At the vdW-DF-cx level, PbZnS2 (lead zinc sulfide) [P-6m2] shows a hole mass (harmonic mean over directions) of 1.145 m_e.
According to HSE06@PBE, beta-Ge3N4 [P63/m] has a calculated smallest direct gap of 3.298 eV.
According to r2SCAN meta-GGA, InGaO3 (indium gallium oxide) [Pm-3m] (remark: doubtful) has a density of states within about 0.2 eV of the Fermi level of 0.257 states/eV per atom.
At the r2SCAN meta-GGA level, FeSbO4 [F222] (+1.6% biaxial strain in the (100) plane) shows a longest distance from Sb to its first shell of neighbours of 2.006 Å and a strain normal to the (100) plane of -0.807 %.
According to DFT (PBE), Rb2TaNbO6 [Pmm2] (at 10 GPa) has a volume of 12.9 Å³/atom.
At the DFT (PBE) level, SnGe7Si2 [R3m] (-1% biaxial strain in the (0001) plane) shows a strain normal to the (0001) plane of 0.455 %.
At the DFT (PBE) level, intermetallic ZrHfCu2 [Pmma] shows a density of 9.478 g/cm³, a mean distance to the nearest neighbour of 2.651 Å, a lattice constant a of 4.138 Å, a lattice constant b of 3.219 Å, a lattice constant c of 10.44 Å and a mean distance from the Hf site to its 13 nearest neighbours of 3.017 Å.
At the DFT (PBE) level, a free-standing 2D crystal of Sb2Te3 (-1% biaxial strain in its plane) (remark: without LO-TO splitting) shows a highest zone-center phonon of 173 cm-1.
At the DFT (PBE) level, HfZrTi2Si4 (hafnium zirconium titanium silicide) [Pm] (-1.5% uniaxial strain along [001]) shows a density of states within about 0.2 eV of the Fermi level of 0.290 states/eV per atom, an energy relative to the unstrained cell of 1.890 meV/atom and a uniaxial stress, positive in tension of -2.529 GPa.
According to PBE0@PBE, Na6SnWO8 (sodium tin tungsten oxide) [P2] (+2.4% biaxial strain in the (001) plane) has a calculated smallest direct gap of 5.021 eV.
According to SevenNet-0 (machine-learned potential), NaCuHg [P-6m2] has a formation energy of 0.06 eV/atom.
According to DFT (PBE), intermetallic CoAg2Cu [P-6m2] has a formation energy of 0.28 eV/atom.
According to DFT (PBE), Ca2ZrSnO6 (calcium zirconium tin oxide) [P4/mmm] has an electron effective mass of 0.33 m_e.
At the r2SCAN meta-GGA level, HfTi3NbN5 [R3m] (remark: doubtful: it includes the strain energy of another functional's geometry) shows a formation energy of -1.81 eV/atom.
At the SevenNet-l3i5 (machine-learned potential) level, intermetallic PdNi [Imma] shows a shear modulus (Hill average) of 63.55 GPa, a Young's modulus (Hill average) of 169.3 GPa, a highest zone-centre vibration of the computed cell of 250.1 cm⁻¹, an energy relative to the R-3m order of -17.15 meV/atom, a Poisson's ratio (Hill average) of 0.332 and a longitudinal speed of sound in a polycrystal of 4.968 km/s.
According to DFT-LDA, AgInO2 (silver indium oxide) [Pmma] (remark: doubtful) has a density of states within about 0.2 eV of the Fermi level of 0.140 states/eV per atom.
According to rev-vdW-DF2, Sn2AsF [Pmn2_1] has a formation energy of -0.82 eV/atom.
At the DFT-LDA level, TiMoN2 (titanium molybdenum nitride) [P-3m1] (on the lattice of ZrMoN2) shows a mean Fermi velocity of 3.429 10⁵ m/s.
According to DFT (PBE), FeTeSe [Pmn2_1] (remark: without LO-TO splitting) has a highest zone-center phonon of 277 cm-1.
According to LAK, FePtCo6 [P4/mmm] (remark: doubtful: it includes the strain energy of another functional's geometry) has a formation energy of -0.02 eV/atom.
At the DFT (PBE) level, W3MoTe8 (tungsten molybdenum telluride) [P-6m2] (-1.2% uniaxial strain along [11-20]) (remark: doubtful) shows an electron effective mass of 0.49 m_e.
At the SevenNet-0 (machine-learned potential) level, Ni3Si5Bi [P3m1] shows a volume of 15.5 Å³/atom.
According to MACE-MPA-0 (machine-learned potential), GePb2O6 [C222] has a formation energy of -0.98 eV/atom.
At the DFT (PBEsol) level, HfZrGe2O8 [Pmm2] shows an electron effective mass of 0.25 m_e.